Simulation summary

Crystal; Space group; System; Method; Total magnetic moment per atom [μ_B/atom]
Ca3Co4Ga2; C2/m; (010) surface, 8.2 Å film; HSE06; 0.7